Relaxed structures from a DFT study of interstitial N near the interface of amorphous SiO2 on amorphous InGaZnO4

They can include metastable forms and reference structures, such as a clean host or a free molecule. Learned potentials proposed many of the starting structures, and made any amorphous part.

A periodic cell (Ga20In20NO150Si35Zn20, net moment 1 μB), relaxed in r2SCAN:
246
Lattice="11 0 0 0 11 0 0 0 26.3236" pbc="T T T"
O 4.754 10.375 0.004
Si 9.318 10.05 0.129
N 1.8 3.281 0.179
O 7.624 9.943 0.208
O 6.761 1.878 0.328
O 4.707 3.795 0.308
O 9.765 0.518 0.488
Zn 8.883 2.161 0.525
Zn 0.623 5.422 0.473
O 1.573 7.391 0.563
Ga 6.279 0.169 0.717
O 2.146 10.55 0.845
In 5.412 5.712 0.867
O 9.715 5.939 0.893
O 6.749 7.327 1.104
O 2.387 2.729 1.248
O 10.008 8.978 1.172
In 8.737 7.414 1.899
Ga 0.868 8.58 1.948
O 9.043 3.167 2.178
In 1.928 0.95 2.346
O 0.964 4.766 2.426
O 6.027 10.765 2.484
Zn 2.81 4.092 2.629
O 4.35 5.358 2.711
Zn 4.613 9.354 2.742
O 2.686 8.393 2.864
Ga 10.627 3.564 2.967
O 10.855 7.418 3.137
O 5.994 2.777 3.172
O 0.728 10.163 3.183
O 0.43 1.966 3.385
Zn 7.854 2.388 3.438
O 3.507 10.869 3.44
O 8.132 8.464 3.648
O 3.149 2.488 3.689
Ga 5.594 4.447 3.821
Zn 3.666 6.949 3.787
Zn 7.392 10.224 3.829
O 7.037 5.566 3.974
In 5.036 1.169 4.088
Zn 0.663 5.893 4.106
O 8.551 0.753 4.249
Ga 2.228 9.74 4.199
O 5.131 8.177 4.279
O 10.272 4.428 4.621
In 10.633 0.548 4.704
In 9.884 8.168 4.831
O 2.433 6.006 4.924
Zn 6.83 7.357 4.87
O 6.178 10.813 5.293
Ga 2.572 2.107 5.384
O 1.73 0.481 5.488
O 4.777 4.494 5.48
In 8.327 4.866 5.507
O 7.249 3.052 5.609
O 2.675 8.927 5.748
O 10.569 9.781 5.816
O 8.588 6.905 5.911
O 4.294 1.801 6.044
Zn 5.04 9.263 6.016
O 0.2 6.931 6.075
Ga 3.179 4.926 6.319
In 7.915 1.156 6.382
O 10.094 1.776 6.368
O 1.867 3.504 6.409
Zn 10.846 3.571 6.408
Ga 1.884 7.474 6.565
Ga 5.634 3.416 6.785
O 6.22 7.888 6.974
In 2.026 10.416 7.323
O 9.453 4.716 7.359
O 3.031 6.341 7.461
Ga 10.004 6.572 7.511
O 8.18 10.44 7.516
O 4.25 10.079 7.636
O 6.169 1.743 7.683
O 6.63 4.849 7.653
Zn 10.049 9.774 7.695
Ga 4.529 0.895 7.783
O 4.032 3.858 7.949
Ga 7.525 8.767 7.929
O 1.548 8.547 8.19
O 2.749 1.216 8.273
O 9.23 8.061 8.316
Zn 10.361 1.592 8.411
Zn 5.672 6.548 8.382
O 8.51 2.176 8.517
Ga 2.393 3.001 8.485
O 0.334 10.933 8.519
Ga 7.969 3.978 8.659
O 0.55 3.185 8.807
O 0.382 6.096 8.76
In 2.287 6.911 9.427
Ga 6.858 1.418 9.459
O 4.351 7.583 9.506
O 6.857 9.038 9.642
Ga 10.774 4.638 9.67
O 5.043 0.659 9.755
In 4.78 9.552 9.819
Zn 4.845 4.057 9.885
O 6.63 3.258 9.959
O 8.947 4.878 9.972
Zn 0.914 9.618 10.031
O 3.131 3.007 10.28
O 6.279 6.059 10.424
O 3.48 5.521 10.602
O 2.836 10.079 10.771
O 7.675 0.655 10.914
O 10.307 10.301 10.902
In 3.126 1.09 10.986
In 8.364 9.586 10.954
O 1.379 7.973 11.089
Ga 7.921 5.831 11.241
O 0.547 4.962 11.324
Ga 4.781 6.698 11.323
O 9.756 2.491 11.43
Zn 2.363 4.24 11.558
O 8.943 7.305 11.669
Ga 10.563 0.876 11.856
In 7.732 2.639 11.853
O 1.263 1.58 11.978
O 4.781 8.485 12.031
In 0.134 6.899 12.35
O 5.698 2.505 12.369
Zn 10.571 3.82 12.591
O 7.59 4.633 12.605
In 2.7 8.921 12.739
O 7.592 9.465 12.889
O 3.595 1.089 13.066
O 4.578 5.713 13.075
O 9.924 0.052 13.45
O 2.192 6.863 13.387
Si 5.097 1.521 13.546
O 2.463 4.167 13.488
Ga 5.769 9.181 13.528
O 10.185 5.488 13.589
Zn 8.515 7.872 13.577
O 5.931 0.126 13.656
O 10.412 8.38 13.709
Zn 7.909 0.199 13.791
O 1.371 10.151 13.768
In 5.944 4.205 13.918
Si 3.127 5.628 13.897
In 1.9 2.021 13.999
O 8.218 2.108 14.036
O 10.864 2.697 14.133
Si 10.839 9.876 14.166
O 6.614 7.705 14.39
O 4.089 9.214 14.493
O 5.077 2.513 14.796
Si 9.481 2.559 14.98
Si 9.767 5.461 15.151
O 8.657 6.647 15.391
O 9.121 4.039 15.549
O 3.465 5.688 15.477
O 6.378 5.264 15.565
Si 7.003 6.707 15.621
O 10.386 10.019 15.735
O 2.069 2.003 15.981
O 0.095 5.742 16.009
Si 4.071 9.687 16.062
O 9.758 1.558 16.212
O 5.397 10.589 16.269
O 7.91 10.798 16.424
O 2.758 10.508 16.484
Si 9.518 0.023 16.655
O 4.358 3.749 17.043
Si 3.612 5.157 17.005
O 6.686 7.404 17.04
Si 2.473 0.984 17.133
O 4.245 8.441 17.058
Si 6.527 0.209 17.218
O 6.314 1.807 17.36
Si 0.597 5.635 17.531
O 2.102 5.056 17.6
Si 4.956 2.54 17.904
Si 5.292 7.513 17.863
O 3.8 1.411 17.979
O 4.497 6.117 17.973
O 0.552 7.156 18.108
O 1.296 0.873 18.235
O 9.902 10.815 18.201
O 10.59 4.678 18.363
O 6.525 10.565 18.704
Si 10.917 0.773 19.04
O 10.14 2.182 19.178
O 5.753 8.121 19.299
O 5.341 3.115 19.375
O 2.578 8.293 19.447
Si 1.138 7.555 19.549
Si 10.353 3.707 19.632
Si 5.898 9.648 19.873
O 1.355 6.181 20.348
O 4.37 10.054 20.26
O 3.128 4.144 20.372
O 0.149 8.537 20.371
O 0.21 0.162 20.501
O 9.071 4.233 20.489
O 0.644 3.702 20.595
Si 4.7 3.905 20.613
Si 3.321 8.93 20.746
O 5.333 5.393 20.8
Si 1.774 4.767 20.966
O 6.736 9.777 21.237
Si 0.59 9.811 21.291
O 4.031 7.715 21.572
O 2.176 9.668 21.621
Si 5.043 6.505 21.94
O 4.895 3.03 21.961
Si 8.733 4.021 22.055
O 7.474 3.043 22.225
O 6.484 7.101 22.313
O 1.894 5.053 22.546
O 10.848 9.813 22.707
O 6.065 0.838 22.783
O 10.035 3.421 22.778
O 8.453 5.429 22.846
O 8.924 8.055 22.827
Si 6.766 10.376 22.764
Si 6.108 2.442 22.852
Si 7.838 6.912 23.136
O 8.351 10.625 23.072
O 4.41 5.708 23.221
Si 9.447 9.49 23.403
Si 2.965 5.17 23.738
O 6.126 9.397 23.861
O 0.745 2.328 24.327
Si 10.522 3.402 24.317
O 3.08 3.642 24.297
O 5.956 2.927 24.384
O 7.571 6.882 24.747
O 2.453 6.308 24.787
O 10.884 4.89 24.919
Si 2.213 2.458 24.995
O 9.688 9.436 24.993
O 2.946 0.996 25.119
O 9.185 3.083 25.201
O 2.8 9.105 25.155
In 8.787 5.26 25.538
In 6.248 8.415 25.645
Si 2.777 7.575 25.772
Si 3.152 10.539 25.907
Si 6.057 3.221 25.967
O 7.031 4.501 26.31
O 4.345 7.33 26.253

A periodic cell (Ga20In20NO150Si35Zn20, charge +1), relaxed in r2SCAN:
246
Lattice="11 0 0 0 11 0 0 0 26.3236" pbc="T T T"
O 4.816 10.344 0.009
Zn 0.459 5.954 0.08
Si 9.36 10.042 0.107
O 7.668 9.96 0.182
O 6.797 1.867 0.349
O 9.835 0.513 0.428
O 4.744 3.694 0.48
O 1.55 7.552 0.459
Zn 8.883 2.099 0.581
Ga 6.328 0.149 0.735
O 2.175 2.626 0.757
O 9.621 6.05 0.843
O 2.18 10.528 0.797
In 5.461 5.801 0.857
O 6.725 7.433 1.099
O 10.022 8.995 1.193
N 0.704 4.682 1.716
In 8.687 7.497 1.924
Zn 3.563 3.557 1.975
Ga 0.873 8.626 1.966
In 1.814 1.019 2.176
O 8.815 3.184 2.179
O 1.572 5.112 2.485
O 6.069 10.784 2.495
O 4.426 5.363 2.636
Zn 4.634 9.358 2.737
O 2.649 8.407 2.841
Ga 10.439 3.566 2.856
O 10.886 7.387 3.142
O 0.711 10.217 3.138
O 0.309 2.006 3.236
O 5.867 2.822 3.157
O 3.505 10.886 3.308
O 3.05 2.462 3.449
Zn 7.73 2.398 3.52
Zn 3.642 6.923 3.673
O 8.144 8.514 3.673
Ga 5.633 4.527 3.831
O 7.09 5.626 3.942
Zn 7.381 10.25 3.893
In 5.003 1.136 4.05
Ga 2.237 9.825 4.138
O 5.119 8.155 4.233
O 8.53 0.783 4.28
Zn 0.666 5.952 4.333
O 10.323 4.495 4.491
In 10.635 0.616 4.668
In 9.916 8.236 4.821
Zn 6.829 7.397 4.9
O 2.466 6.174 4.992
Ga 2.567 2.224 5.224
O 6.112 10.813 5.289
O 1.739 0.585 5.378
O 7.267 3.111 5.53
O 4.787 4.588 5.46
In 8.371 4.922 5.475
O 2.687 9.039 5.708
O 10.627 9.847 5.798
O 4.276 1.903 5.929
O 8.627 6.958 5.893
Zn 4.979 9.261 5.985
O 0.233 7.009 6.093
O 10.115 1.848 6.33
O 1.872 3.606 6.258
Ga 3.196 5.003 6.327
In 7.946 1.234 6.399
Zn 10.889 3.619 6.421
Ga 1.954 7.555 6.545
Ga 5.624 3.474 6.742
O 6.218 7.915 6.94
In 1.986 10.499 7.249
O 9.488 4.765 7.299
O 8.188 10.464 7.436
O 3.074 6.414 7.483
Ga 10.017 6.629 7.512
O 6.145 1.803 7.619
O 6.639 4.885 7.607
O 4.237 10.126 7.603
Ga 4.513 0.939 7.696
Zn 10.052 9.817 7.679
O 4.015 3.91 7.909
Ga 7.517 8.812 7.899
O 2.741 1.283 8.156
O 1.57 8.62 8.163
O 9.226 8.114 8.3
Zn 10.359 1.647 8.399
Zn 5.649 6.595 8.368
O 8.494 2.216 8.457
Ga 2.409 3.04 8.482
O 0.329 10.996 8.488
Ga 7.95 4.014 8.638
O 0.562 3.257 8.73
O 0.385 6.149 8.756
Ga 6.806 1.463 9.432
In 2.287 6.974 9.423
O 4.355 7.63 9.51
O 6.849 9.096 9.605
O 5.016 0.719 9.695
Ga 10.779 4.684 9.657
In 4.764 9.607 9.778
O 6.62 3.296 9.926
Zn 4.842 4.113 9.887
O 8.945 4.921 9.918
Zn 0.929 9.671 10.015
O 3.132 3.032 10.258
O 6.268 6.077 10.406
O 3.475 5.555 10.586
O 2.84 10.125 10.752
O 7.662 0.691 10.854
In 8.359 9.627 10.934
O 10.304 10.348 10.861
In 3.142 1.129 11.013
O 1.377 8.013 11.085
Ga 7.918 5.848 11.218
O 0.532 4.981 11.317
Ga 4.777 6.733 11.321
O 9.759 2.523 11.404
Zn 2.355 4.271 11.542
O 8.944 7.311 11.658
Ga 10.571 0.908 11.844
In 7.731 2.635 11.845
O 1.268 1.621 11.969
O 4.774 8.513 12.029
O 5.691 2.507 12.34
In 0.138 6.919 12.352
Zn 10.552 3.848 12.601
O 7.603 4.638 12.574
In 2.702 8.939 12.74
O 7.588 9.488 12.863
O 3.594 1.111 13.082
O 4.576 5.729 13.066
O 9.919 0.07 13.421
O 2.193 6.873 13.38
Si 5.104 1.54 13.543
O 2.459 4.178 13.466
Ga 5.762 9.201 13.528
O 10.221 5.512 13.628
Zn 8.511 7.891 13.562
O 5.93 0.141 13.654
O 10.406 8.404 13.688
O 1.367 10.178 13.74
Zn 7.907 0.2 13.814
In 5.959 4.23 13.902
Si 3.124 5.634 13.893
In 1.892 2.049 14.004
O 8.211 2.114 14.02
O 10.849 2.704 14.129
Si 10.836 9.899 14.142
O 6.624 7.734 14.38
O 4.079 9.213 14.497
O 5.106 2.542 14.784
Si 9.466 2.569 14.977
Si 9.761 5.475 15.18
O 8.652 6.668 15.396
O 9.097 4.049 15.538
O 6.37 5.292 15.547
O 3.445 5.659 15.476
Si 6.996 6.733 15.617
O 10.385 10.04 15.709
O 2.085 2.032 15.983
O 0.05 5.727 16.103
Si 4.053 9.692 16.066
O 9.733 1.566 16.211
O 5.388 10.583 16.257
O 7.904 10.784 16.411
O 2.744 10.528 16.474
Si 9.511 0.024 16.643
Si 3.603 5.123 17.004
O 6.65 7.424 17.031
Si 2.468 1.002 17.133
O 4.395 3.74 17.056
O 4.21 8.458 17.082
Si 6.521 0.185 17.215
O 6.319 1.782 17.372
O 2.099 4.968 17.606
Si 0.594 5.552 17.604
Si 4.968 2.522 17.92
Si 5.257 7.507 17.863
O 3.795 1.409 17.99
O 4.464 6.113 17.963
O 1.277 0.9 18.222
O 9.902 10.786 18.181
O 0.592 7.04 18.252
O 10.599 4.593 18.457
O 6.502 10.524 18.693
Si 10.916 0.725 19.042
O 10.104 2.109 19.253
O 5.73 8.081 19.312
O 5.364 3.081 19.399
O 2.621 8.178 19.566
Si 10.345 3.623 19.721
Si 1.186 7.432 19.688
Si 5.9 9.607 19.874
O 4.388 10.003 20.327
O 3.097 3.983 20.362
O 0.24 0.067 20.474
O 1.407 6.082 20.539
O 0.188 8.429 20.48
Si 4.674 3.837 20.63
O 9.09 4.149 20.629
O 0.625 3.595 20.696
O 5.213 5.354 20.848
Si 3.35 8.88 20.839
Si 1.796 4.615 21.053
O 6.784 9.748 21.214
Si 0.617 9.755 21.322
O 4.05 7.694 21.719
O 2.197 9.64 21.683
O 4.899 2.995 21.998
Si 5.022 6.44 22.025
Si 8.784 3.94 22.198
O 6.511 6.978 22.303
O 7.489 3.017 22.408
O 1.997 4.753 22.651
O 10.85 9.812 22.726
Si 6.772 10.337 22.74
O 6.072 0.797 22.789
O 8.939 8.011 22.821
Si 6.083 2.394 22.907
O 10.076 3.302 22.936
O 8.507 5.371 22.986
Si 7.853 6.875 23.148
O 8.343 10.574 23.118
O 4.423 5.645 23.343
Si 9.457 9.448 23.408
O 6.087 9.343 23.795
Si 2.963 5.136 23.869
O 5.82 2.842 24.447
Si 10.572 3.443 24.47
O 2.368 6.425 24.698
O 0.797 2.446 24.801
O 3.002 3.812 24.818
O 10.834 5.024 24.833
O 7.541 6.918 24.753
O 9.718 9.364 25
O 3.061 1.038 25.149
O 2.886 9.168 25.065
Si 2.291 2.473 25.447
O 9.228 3.185 25.37
In 8.7 5.278 25.505
In 6.232 8.472 25.609
Si 2.793 7.659 25.685
Si 3.215 10.565 25.885
Si 6.048 3.169 26
O 6.915 4.543 26.224
O 4.33 7.318 26.192

A periodic cell (Ga20In20NO150Si35Zn20, charge +1), relaxed in r2SCAN:
246
Lattice="11 0 0 0 11 0 0 0 26.3236" pbc="T T T"
O 6.849 4.481 0.009
Si 9.326 10.03 0.102
N 2.776 3.429 0.209
O 4.59 3.679 0.212
O 7.637 9.906 0.179
O 9.762 0.512 0.402
O 6.737 1.844 0.358
O 1.502 7.501 0.527
Zn 8.864 2.118 0.596
Zn 0.407 5.782 0.633
Ga 6.309 0.112 0.732
In 5.311 5.741 0.844
O 2.28 10.724 0.787
O 9.479 6.021 0.989
O 6.608 7.391 1.095
O 9.965 9.001 1.219
O 2.509 2.881 1.327
In 8.544 7.538 1.921
Ga 0.803 8.613 1.998
O 8.924 3.169 2.203
In 1.964 1.01 2.348
O 0.809 4.779 2.313
O 6.008 10.732 2.484
O 4.35 5.353 2.656
Zn 4.601 9.335 2.786
Ga 10.53 3.571 2.932
Zn 2.639 4.237 2.931
O 2.631 8.399 2.875
O 0.73 10.216 3.142
O 5.925 2.779 3.156
O 10.825 7.443 3.158
O 0.369 1.973 3.287
Zn 7.782 2.401 3.514
O 3.499 10.868 3.451
O 3.065 2.492 3.735
O 8.052 8.483 3.719
Ga 5.568 4.464 3.802
Zn 3.594 6.938 3.781
Zn 7.34 10.25 3.888
O 7.009 5.583 3.995
In 4.998 1.184 4.111
Zn 0.543 5.892 4.119
Ga 2.195 9.768 4.206
O 8.522 0.754 4.274
O 5.055 8.136 4.309
O 10.222 4.406 4.611
O 2.421 5.61 4.585
In 10.613 0.57 4.673
In 9.836 8.183 4.843
Zn 6.768 7.338 4.939
O 6.104 10.808 5.308
Ga 2.548 2.1 5.44
O 1.701 0.478 5.481
O 4.768 4.51 5.473
In 8.283 4.856 5.525
O 7.223 3.033 5.576
O 2.618 8.924 5.745
O 10.579 9.787 5.797
O 8.597 6.889 5.931
O 0.21 6.902 6.026
Zn 4.987 9.251 6.03
O 4.279 1.824 6.064
Ga 3.125 4.928 6.239
In 7.925 1.185 6.418
O 10.1 1.771 6.362
O 1.838 3.5 6.444
Zn 10.826 3.57 6.402
Ga 1.762 7.597 6.672
Ga 5.591 3.426 6.791
O 6.216 7.883 6.962
O 2.941 6.372 7.319
In 2.001 10.466 7.343
O 9.45 4.703 7.352
Ga 9.972 6.56 7.485
O 8.16 10.43 7.481
O 6.646 4.844 7.618
O 4.202 10.081 7.634
O 6.153 1.758 7.685
Zn 10.029 9.808 7.684
Ga 4.523 0.891 7.797
O 4.016 3.914 7.95
Ga 7.52 8.765 7.93
O 1.52 8.594 8.245
O 2.739 1.252 8.258
O 9.237 8.072 8.287
Zn 10.361 1.621 8.437
Zn 5.694 6.532 8.387
O 8.499 2.172 8.498
Ga 2.387 3.037 8.489
O 0.311 10.954 8.524
Ga 7.955 3.971 8.665
O 0.379 6.108 8.723
O 0.544 3.2 8.83
In 2.279 6.894 9.421
O 4.33 7.561 9.45
Ga 6.83 1.419 9.464
O 6.843 9.029 9.636
O 5.026 0.645 9.743
Ga 10.758 4.663 9.66
In 4.759 9.531 9.824
Zn 4.835 4.05 9.9
O 8.932 4.905 9.949
O 6.623 3.26 9.953
Zn 0.882 9.624 10.059
O 3.129 3.007 10.279
O 6.257 6.047 10.41
O 3.45 5.52 10.593
O 2.816 10.078 10.754
O 7.655 0.649 10.899
O 10.279 10.313 10.902
In 3.093 1.089 10.985
In 8.339 9.589 10.974
O 1.363 7.965 11.076
Ga 7.903 5.825 11.241
O 0.524 4.977 11.314
Ga 4.761 6.682 11.319
O 9.729 2.497 11.418
Zn 2.329 4.227 11.551
O 8.918 7.304 11.667
Ga 10.537 0.886 11.867
In 7.712 2.61 11.875
O 1.238 1.596 11.969
O 4.768 8.479 11.99
O 5.665 2.498 12.343
In 0.119 6.904 12.356
Zn 10.54 3.831 12.581
O 7.571 4.62 12.593
In 2.681 8.919 12.725
O 7.582 9.464 12.91
O 3.563 1.081 13.056
O 4.554 5.703 13.054
O 2.174 6.863 13.368
O 9.898 0.053 13.453
Si 5.07 1.51 13.522
O 2.437 4.164 13.476
Ga 5.752 9.173 13.506
O 5.908 0.12 13.628
O 10.179 5.493 13.6
Zn 8.5 7.862 13.581
O 10.397 8.385 13.706
O 1.353 10.161 13.733
Zn 7.882 0.174 13.887
In 5.918 4.192 13.904
Si 3.102 5.625 13.88
In 1.874 2.022 14.001
O 8.191 2.097 14.038
O 10.834 2.7 14.116
Si 10.829 9.881 14.155
O 6.568 7.675 14.351
O 4.065 9.213 14.452
O 5.052 2.499 14.773
Si 9.457 2.565 14.972
Si 9.736 5.46 15.156
O 8.621 6.65 15.37
O 9.08 4.04 15.536
O 6.355 5.244 15.548
O 3.434 5.692 15.457
Si 6.963 6.693 15.592
O 10.411 10.032 15.732
O 2.022 2.001 15.986
Si 4.049 9.677 16.026
O 0.036 5.725 16.054
O 9.751 1.574 16.209
O 5.399 10.543 16.236
O 7.915 10.803 16.33
O 2.753 10.519 16.45
Si 9.521 0.035 16.631
O 4.352 3.741 16.986
Si 3.579 5.133 16.975
O 6.637 7.393 17.005
O 4.194 8.415 17.003
Si 2.455 0.98 17.126
Si 6.534 0.193 17.157
O 6.304 1.787 17.291
O 2.072 4.969 17.562
Si 0.586 5.606 17.558
Si 4.958 2.535 17.844
Si 5.24 7.501 17.823
O 3.792 1.418 17.954
O 4.439 6.109 17.95
O 0.622 7.143 18.1
O 1.29 0.831 18.242
O 9.861 10.829 18.185
O 10.576 4.694 18.452
O 6.59 10.553 18.643
Si 10.908 0.736 19.046
O 10.173 2.166 19.237
O 5.719 8.133 19.243
O 5.386 3.14 19.291
O 2.654 8.359 19.418
Si 1.272 7.519 19.52
Si 10.405 3.684 19.703
Si 5.942 9.65 19.811
O 1.639 6.103 20.181
O 4.442 10.128 20.23
O 0.265 8.402 20.433
O 0.173 0.053 20.482
O 0.73 3.679 20.611
O 3.216 3.946 20.552
Si 4.821 3.903 20.578
O 9.205 4.176 20.699
O 5.286 5.457 20.684
Si 3.392 9.004 20.717
Si 1.879 4.728 20.954
O 6.812 9.719 21.163
Si 0.638 9.739 21.291
O 4.138 7.811 21.548
O 2.236 9.714 21.599
O 5.282 3.095 21.891
Si 5.096 6.547 21.862
O 6.599 6.992 22.226
Si 8.964 3.93 22.276
O 7.825 2.82 22.487
O 1.871 5.192 22.501
O 6.153 0.765 22.734
O 10.908 9.72 22.718
Si 6.822 10.287 22.698
Si 6.323 2.354 22.851
O 9.005 7.924 22.884
O 10.328 3.488 23.032
O 8.498 5.31 23.058
O 8.399 10.496 23.061
O 4.434 5.786 23.155
Si 7.868 6.828 23.172
Si 9.509 9.384 23.412
Si 2.98 5.268 23.652
O 6.126 9.302 23.755
O 3.151 3.69 24.081
O 5.985 2.82 24.37
Si 10.664 3.528 24.619
O 2.445 6.362 24.734
O 7.484 6.861 24.764
O 0.907 2.509 24.92
O 3.138 1.013 24.975
Si 2.526 2.525 25
O 9.741 9.36 25.008
O 2.795 9.151 25.127
O 10.92 5.033 25.186
O 9.243 3.184 25.364
In 8.665 5.268 25.617
In 6.171 8.437 25.593
Si 2.723 7.62 25.733
Si 3.238 10.578 25.837
Si 6.021 3.122 25.933
O 4.27 7.339 26.243
O 4.839 10.331 26.227

A periodic cell (Ga20In20NO150Si35Zn20, charge +2, net moment 1 μB), relaxed in r2SCAN:
246
Lattice="11 0 0 0 11 0 0 0 26.3236" pbc="T T T"
Si 9.394 10.034 0.09
O 7.708 9.959 0.182
O 6.864 1.871 0.343
O 9.886 0.505 0.385
O 1.561 7.706 0.383
O 4.779 3.662 0.465
Zn 8.936 2.09 0.558
Ga 6.378 0.16 0.739
O 9.761 6.125 0.723
O 2.189 2.671 0.774
In 5.459 5.799 0.844
O 2.26 10.599 0.77
O 6.78 7.394 1.075
O 10.045 8.999 1.197
N 0.511 4.529 1.575
In 8.733 7.475 1.916
Zn 3.675 3.454 1.993
O 1.362 5.195 1.991
Ga 0.851 8.632 1.992
In 1.821 1.024 2.169
O 8.767 3.158 2.186
O 6.092 10.797 2.496
O 4.394 5.351 2.605
Zn 4.674 9.363 2.768
O 2.584 8.382 2.852
O 5.789 2.823 3.141
Ga 10.287 3.443 3.06
O 10.825 7.369 3.14
O 0.716 10.241 3.125
O 0.307 1.99 3.267
O 3.515 10.853 3.317
O 3.011 2.437 3.462
Zn 7.644 2.372 3.527
Zn 3.601 6.914 3.674
O 8.127 8.498 3.657
Ga 5.595 4.54 3.831
Zn 7.388 10.243 3.907
O 7.072 5.601 3.963
In 4.991 1.11 4.077
Ga 2.228 9.817 4.149
O 5.09 8.117 4.218
O 8.53 0.783 4.279
Zn 0.581 5.966 4.371
O 10.265 4.513 4.537
In 10.633 0.576 4.702
In 9.862 8.227 4.846
O 2.405 6.053 4.891
Zn 6.808 7.392 4.883
Ga 2.557 2.201 5.25
O 6.084 10.764 5.283
O 1.746 0.552 5.384
O 7.226 3.061 5.503
O 4.764 4.582 5.462
In 8.245 4.921 5.601
O 2.688 9 5.705
O 10.671 9.802 5.802
O 4.275 1.9 5.941
O 8.585 6.96 5.915
Zn 4.951 9.229 6.006
O 0.203 6.999 6.103
O 10.113 1.833 6.339
O 1.853 3.576 6.278
Ga 3.155 4.993 6.296
In 7.951 1.234 6.423
Zn 10.877 3.604 6.51
Ga 1.899 7.574 6.58
Ga 5.574 3.438 6.746
O 6.199 7.899 6.948
O 9.483 4.762 7.322
O 8.215 10.413 7.348
In 1.987 10.486 7.27
O 3.024 6.405 7.44
O 6.675 4.848 7.55
Ga 10.01 6.616 7.548
O 6.137 1.775 7.634
O 4.212 10.109 7.62
Ga 4.504 0.916 7.732
Zn 10.066 9.786 7.692
O 4.008 3.913 7.913
Ga 7.511 8.804 7.895
O 2.729 1.285 8.141
O 1.538 8.611 8.173
O 9.216 8.1 8.318
Zn 10.344 1.62 8.447
Zn 5.667 6.597 8.392
O 8.486 2.2 8.465
Ga 2.399 3.037 8.485
O 0.324 10.982 8.498
O 0.543 3.249 8.728
Ga 7.933 3.992 8.671
O 0.387 6.127 8.765
In 2.28 6.96 9.43
Ga 6.771 1.461 9.463
O 4.337 7.62 9.501
O 6.848 9.131 9.595
O 4.989 0.712 9.711
Ga 10.77 4.671 9.682
In 4.756 9.593 9.818
O 6.595 3.3 9.925
Zn 4.815 4.097 9.906
O 8.936 4.922 9.924
Zn 0.915 9.674 10.057
O 3.109 3.022 10.261
O 6.271 6.092 10.385
O 3.474 5.542 10.588
O 2.827 10.123 10.767
O 7.647 0.695 10.864
O 10.29 10.37 10.872
In 3.122 1.127 11.045
In 8.348 9.633 10.962
O 1.372 8.005 11.086
Ga 7.914 5.855 11.227
O 0.53 4.98 11.329
Ga 4.775 6.724 11.326
O 9.749 2.528 11.41
Zn 2.348 4.263 11.557
O 8.934 7.322 11.662
Ga 10.562 0.918 11.878
In 7.727 2.621 11.882
O 1.258 1.636 11.991
O 4.781 8.516 12.017
O 5.677 2.508 12.337
In 0.138 6.923 12.369
Zn 10.542 3.854 12.614
O 7.586 4.638 12.57
In 2.705 8.937 12.759
O 7.593 9.497 12.891
O 3.585 1.115 13.103
O 4.578 5.734 13.062
O 9.911 0.072 13.445
O 2.197 6.877 13.385
Si 5.101 1.544 13.548
O 2.464 4.183 13.477
Ga 5.768 9.202 13.532
O 10.21 5.519 13.632
Zn 8.512 7.892 13.577
O 5.929 0.147 13.654
O 10.408 8.409 13.699
O 1.364 10.183 13.736
Zn 7.901 0.193 13.903
In 5.958 4.238 13.919
Si 3.131 5.64 13.9
In 1.891 2.063 14.033
O 8.211 2.122 14.042
O 10.846 2.711 14.136
Si 10.839 9.902 14.156
O 6.617 7.724 14.376
O 4.087 9.212 14.494
O 5.109 2.548 14.787
Si 9.469 2.582 14.995
Si 9.765 5.489 15.191
O 8.655 6.681 15.404
O 3.468 5.664 15.478
O 9.104 4.063 15.554
O 6.381 5.293 15.563
Si 6.999 6.739 15.624
O 10.406 10.047 15.727
O 2.075 2.044 16.011
O 0.063 5.747 16.099
Si 4.064 9.696 16.066
O 9.749 1.579 16.224
O 5.405 10.58 16.252
O 7.918 10.802 16.379
O 2.758 10.541 16.46
Si 9.527 0.036 16.651
Si 3.62 5.129 17.01
O 6.655 7.44 17.033
Si 2.476 1.002 17.146
O 4.409 3.745 17.066
O 4.214 8.464 17.083
Si 6.537 0.191 17.206
O 6.328 1.785 17.371
O 2.112 4.977 17.601
Si 0.614 5.575 17.599
Si 4.98 2.524 17.927
Si 5.264 7.519 17.867
O 3.807 1.411 17.996
O 4.476 6.121 17.97
O 1.294 0.866 18.241
O 0.627 7.065 18.242
O 9.892 10.806 18.196
O 10.616 4.627 18.458
O 6.543 10.522 18.681
Si 10.923 0.733 19.053
O 10.145 2.136 19.249
O 5.74 8.095 19.316
O 5.378 3.08 19.409
O 2.65 8.229 19.549
Si 10.364 3.651 19.716
Si 1.226 7.462 19.673
Si 5.933 9.621 19.869
O 4.428 10.039 20.329
O 3.104 3.962 20.371
O 0.222 0.083 20.496
O 1.476 6.115 20.523
O 0.222 8.443 20.478
Si 4.682 3.833 20.638
O 9.095 4.159 20.616
O 0.625 3.651 20.718
Si 3.377 8.922 20.827
O 5.202 5.357 20.861
Si 1.822 4.644 21.051
O 6.824 9.76 21.208
Si 0.639 9.77 21.322
O 4.069 7.728 21.707
O 2.222 9.68 21.672
O 4.912 2.996 22.012
Si 5.038 6.474 22.009
Si 8.789 3.925 22.177
O 6.539 6.996 22.261
O 7.509 2.983 22.374
O 2.033 4.801 22.652
O 10.883 9.793 22.739
Si 6.797 10.328 22.739
O 6.092 0.785 22.811
O 8.981 7.98 22.817
Si 6.106 2.383 22.898
O 10.074 3.287 22.931
O 8.488 5.345 22.981
Si 7.866 6.863 23.121
O 8.366 10.547 23.147
O 4.452 5.718 23.363
Si 9.487 9.421 23.404
O 6.107 9.32 23.78
Si 2.988 5.217 23.865
O 5.88 2.858 24.44
Si 10.617 3.498 24.436
O 10.834 5.108 24.704
O 2.369 6.544 24.66
O 7.55 6.911 24.729
O 0.86 2.534 24.783
O 3.022 3.936 24.87
O 2.968 9.266 25.019
O 9.754 9.3 25.005
O 3.135 1.143 25.144
O 9.324 3.24 25.41
Si 2.34 2.559 25.458
In 8.694 5.276 25.486
Si 2.855 7.771 25.649
In 6.281 8.478 25.599
Zn 0.356 6.463 25.899
Si 3.29 10.657 25.858
Si 6.095 3.161 25.994
O 4.354 7.365 26.195
O 6.945 4.542 26.255
O 4.881 10.401 26.298
